First-principles data

optB86b-vdW on r2SCAN geometries gives Nb impurity in cubic rhodium aluminide (space group Pm-3m, cubic) (chemical-potential range limited by precipitation of the pure elements or by vacancies forming spontaneously, without other compounds as competing phases) (remark: the same calculation in r2SCAN missed its lab check; this route is in doubt) a Rh-rich equilibrium activation enthalpy of diffusion via V_Rh, with its most stable site as the zero of energy of 7.65 eV and an activation energy for Rh-vacancy-mediated diffusion at equilibrium under Al-rich conditions, referenced to the most stable site of 3.29 eV.